formula	case	functional	remark	net number of Ni atoms deposited per unit area per cycle at 100 °C [atoms/nm²]
thermal ALD of Ni on Ni(111) from Ni(EtCp)2, then O2, then H2	doses: 10 Pa for 2 s then 100 Pa for 10 s then 100 Pa for 10 s, with 5 s purges	a mean-field microkinetic model on optB88-vdW//rev-vdW-DF2 (worse than guessing on published processes)	this model missed its lab check; the model has no sink for the precursor's carbon, so any that stays limits growth; no growth of Ni, with solid C favoured; that may be false, as this functional puts deposition too far uphill; not yet steady	0.022